CaMgCo₂Al₈ [Cmmm, #65] was studied in DFT-PBE, where its longest Co bond length in the first coordination shell equals 2.541 Å.
Within DFT-r2SCAN, Fe₆Co₅Ni [Cmmm, #65] is found to have a longest Co bond length in the first coordination shell of 2.467 Å.